With r2SCAN+rVV10, we obtain for La8Si3Te4S (R-3m, no. 166) a volume of 31.6 Å³ per atom. With r²SCAN, we obtain for LiSbSeS (Cc, no. 9) a volume of 23.4 Å³ per atom. Calculations on Ba8InSn2 (Immm, no. 71) with r²SCAN yield a volume of 44.4 Å³ per atom. With r²SCAN, we obtain for La2Au2Si3 (Cmcm) a volume of 21.2 Å³ per atom. With r²SCAN, we obtain for CaScSn6 (P4/mmm, no. 123) a volume of 25.4 Å³ per atom. Calculations on Sc4NCl5 (C2/m, no. 12) with r²SCAN yield a volume of 19.2 Å³ per atom. With r2SCAN+rVV10, we obtain for BaAcAsTe (R3m) a volume of 37.8 Å³ per atom. With r²SCAN, we obtain for CaPtZn2Ge (Imm2, no. 44) a volume of 18.4 Å³ per atom.